DFT results

An N atom (in C5H9N2, which has no bond to the surface; bonded to 3 C; one of 2 alike) of reacted 1,3-dimethylimidazol-2-ylidene (turned into C5H9N2 (with H from the slab, with no bond to the surface)) on 1 ML H(fcc)/Ru(0001) (coverage 0.99 per nm²) was studied in r2SCAN ΔSCF on r2SCAN+rVV10 geometries (remark: its lab check passed, but had no case like this; other products may be lower; a charge-transfer final state, so the main line may lie higher), where its N 1s core-level binding energy relative to EF (calibrated against one experimental peak) equals 401.90 eV.

An N atom (in C6H19AlN3; bonded to H, 2 C and Al; donating an H bond to O) of reacted Al(NMe2)3 (turned into C6H19AlN3 (with H from the slab, on Al and O)) on a-Al₂O₃ (7.2 OH/nm²) (coverage 0.90 per nm²) was studied in HSE06 ΔSCF on r2SCAN+rVV10 geometries (remark: its lab check passed, but had no case like this; one small patch, and a learned potential made the glass; the surface is metastable, as it has a lower form; other products may be lower), where its N 1s core-electron binding energy (CEBE) from the adsorbate-free substrate's vacuum level on a scale anchored to one measured line equals 406.08 eV.

Within HSE06 ΔSCF on r2SCAN+rVV10 geometries, an N atom (in C8H25N4Sn; bonded to 2 C and Sn; accepting an H bond from O) of reacted Sn(NMe2)4 (turned into C8H25N4Sn (with H from the slab, on O)) on amorphous SiO2 with 4.1 OH per nm² (coverage 0.69 per nm²) (remark: its lab check passed, but had no case like this; one small patch, and a learned potential made the glass; the surface is metastable, as it has a lower form; other products may be lower) is found to have a N 1s core-electron binding energy (CEBE) from the adsorbate-free substrate's vacuum level on a scale anchored to one measured line of 404.46 eV.

An N atom (bonded to 3 C, and to Ir of the surface) of intact adsorbed NMe3 on bare Ir(111) (coverage 0.98 per nm²) was studied in PBEsol ΔSCF on r2SCAN+rVV10 geometries (remark: its lab check passed, but had no case like this), where its N 1s core-level binding energy relative to EF (calibrated against one experimental peak) equals 400.14 eV.

A surface N atom (bonded to 6 Ti; 2.2 Å below the surface's top heavy atom; one of 13 alike) of bare TiN(100) was studied in RPBE ΔSCF on r2SCAN+rVV10 geometries (remark: its lab check passed, but had no case like this), where its N 1s core-level binding energy relative to EF (calibrated against one experimental peak) equals 397.44 eV and its ΔEB(N 1s) relative to the substrate line equals 0.23 eV.

Within HSE06 ΔSCF on r2SCAN+rVV10 geometries, an N atom (in C8H20HfN2; bonded to 2 C and Hf, and to Hf of the surface) of the adsorbed product of the step O-H* + O-Hf(NEt2)3* → (O)2Hf(NEt2)2* + HNEt2 (earlier: Hf(NEt2)4 binds at O-H and loses NEt2 as HNEt2) on hydroxylated monoclinic HfO2(-111), with 2.3 terminal OH and 2.3 bridging OH per nm² (coverage 0.76 per nm²) (remark: its lab check passed, but had no case like this; the product may have lower forms) is found to have a N 1s core-electron binding energy (CEBE) from the adsorbate-free substrate's vacuum level on a scale anchored to one measured line of 402.79 eV.

A surface N atom (bonded to H and Al, and to C of the adsorbate; accepting 2 H bonds from N, donating an H bond to N; level with the adsorbate-free surface's top heavy atom) beside reacted CF2 (turned into CHF2 (with H from the slab, on N)) on (0001) face of AlN with three quarters of its outermost aluminum atoms bound to NH₂ and the remainder to NH₃ (coverage 1.00 per nm²) was studied in PBEsol ΔSCF on r2SCAN+rVV10 geometries (remark: its lab check passed, but had no case like this; the slab has an unscreened polarization field; the slab's own field lowers the top's lines by roughly 0.55 eV against the substrate's; other products may be lower), where its N 1s core-electron binding energy (CEBE) from the adsorbate-free substrate's vacuum level on a scale anchored to one measured line equals 402.16 eV and its ΔEB(N 1s) relative to the substrate line equals 1.32 eV.

Within r2SCAN ΔSCF on r2SCAN+rVV10 geometries, an N atom (in C4H12N2Sn; bonded to 2 C and Sn, and to Mo of the surface) of reacted Sn(NMe2)4 (split into C4H12N2Sn (on Mo) and 2 × C2H6N (on Mo)) on adsorbate-free Mo (110) facet (coverage 0.89 per nm²) (remark: its lab check passed, but had no case like this; other products may be lower) is found to have a N 1s core-level binding energy relative to EF (calibrated against one experimental peak) of 398.43 eV.

An N atom (bonded to H and 2 C) of intact adsorbed pyrrole on clean (100) surface of silicon with p(2×2) ordering of buckled dimers (coverage 0.85 per nm²) was studied in r2SCAN ΔSCF on r2SCAN+rVV10 geometries, where its N 1s core-electron binding energy (CEBE) from the adsorbate-free substrate's vacuum level on a scale anchored to one measured line equals 403.62 eV.

Within r2SCAN ΔSCF on r2SCAN+rVV10 geometries, an N atom (bonded to 2 C and Ge; one of 4 alike) of gaseous tetrakis(dimethylamino)germane (Ge(NMe2)4) (isolated molecule) is found to have an EB(N 1s) (E_vac = 0, calibrated to one experimental line) of 403.62 eV, a N 1s core-level shift with respect to N bound to 3 H atoms in gaseous NH₃ of -1.90 eV, a ΔBE_initial(N 1s) vs. N bonded to 3 H in NH₃(g) of 0.13 eV and an electronic relaxation part of the nitrogen 1s XPS shift, referenced to N attached to 3 H in NH₃ vapour of -2.03 eV.

Within PBEsol ΔSCF on r2SCAN+rVV10 geometries, a surface N atom (bonded to 6 W; 2.3 Å below the surface's top heavy atom; one of 8 alike) of bare tetragonal W2N(001), of the β-Mo2N type (remark: its lab check passed, but had no case like this; the surface is metastable, as it has a lower form) is found to have a N 1s core-level binding energy relative to EF (calibrated against one experimental peak) of 399.02 eV and a ΔEB(N 1s) relative to the substrate line of 0.23 eV.

Within r2SCAN ΔSCF on r2SCAN+rVV10 geometries, an N atom (in C4H12HfN2; bonded to 2 C and Hf; one of 2 alike) of the adsorbed product of the step N-H* + N-Hf(NMe2)3* → (N)2Hf(NMe2)2* + HNMe2 (earlier: Hf(NMe2)4 binds at N-H and loses NMe2 as HNMe2) on (0001) surface of β-Si₃N₄ with NH₂ and NH coverages of 6.0 and 6.0 nm⁻² (coverage 0.67 per nm²) (remark: its lab check passed, but had no case like this; the product may have lower forms) is found to have a N 1s core-electron binding energy (CEBE) from the adsorbate-free substrate's vacuum level on a scale anchored to one measured line of 401.63 eV, a ΔEB(N 1s) relative to the substrate line of 1.21 eV, an initial-state N 1s chemical shift referenced to the substrate signal of 0.84 eV and a final-state relaxation term in BE(N 1s) − BE(substrate N 1s) of 0.37 eV.

Within HSE06 ΔSCF on r2SCAN+rVV10 geometries, an N atom (in C11H24N3Zr; bonded to 2 C and Zr, and to Ga of the surface) of reacted ZrCp(NMe2)3 (turned into C11H24N3Zr (with H from the slab, on Ga and O)) on amorphous InGaZnO4 with 6.9 OH per nm² (coverage 0.86 per nm²) (remark: its lab check passed, but had no case like this; one small patch, and a learned potential made the glass; the surface is metastable, as it has a lower form; other products may be lower) is found to have a N 1s core-electron binding energy (CEBE) from the adsorbate-free substrate's vacuum level on a scale anchored to one measured line of 403.82 eV.

An N atom (bonded to H and 2 C) of gaseous N,N'-diisopropyl-N'',N''-dimethylguanidine (Hguan) (isolated molecule) was studied in PBEsol ΔSCF on r2SCAN+rVV10 geometries, where its EB(N 1s) (E_vac = 0, calibrated to one experimental line) equals 404.69 eV and its N 1s core-level shift with respect to N bound to 3 H atoms in gaseous NH₃ equals -0.83 eV.

Within PBEsol ΔSCF on r2SCAN+rVV10 geometries, an N atom (in C8H25HfN4; bonded to 2 C and Hf) of reacted Hf(NMe2)4 (turned into C8H25HfN4 (with H from the slab, on O)) on (0001) surface of 4H-SiC with every top-layer Si atom terminated by a single OH (coverage 1.02 per nm²) (remark: its lab check passed, but had no case like this; an idealized termination; other products may be lower) is found to have a N 1s core-electron binding energy (CEBE) from the adsorbate-free substrate's vacuum level on a scale anchored to one measured line of 402.48 eV.

An N atom (bonded to 2 H and C, and to Ge of the surface) of intact adsorbed aniline on clean (100) surface of germanium with p(2×2) ordering of buckled dimers (coverage 0.78 per nm²) was studied in HSE06 ΔSCF on r2SCAN+rVV10 geometries, where its N 1s core-electron binding energy (CEBE) from the adsorbate-free substrate's vacuum level on a scale anchored to one measured line equals 405.89 eV.